First-principles data

cubic magnesium rhodium copper phosphide Mg4RhCu6P6 [Im-3m], spin-orbit: if heavy | r²SCAN | logarithmic mean energy of the phonons that couple in r2SCAN, with any correction for spin-orbit coupling: 15.9 meV | London penetration depth without defects in r2SCAN, with any correction for spin-orbit coupling: 72 nm | coherence length without defects in r2SCAN, with any correction for spin-orbit coupling: 650 nm | product of λ and the phonons' mean square energy in r2SCAN, with any correction for spin-orbit coupling: 195 meV²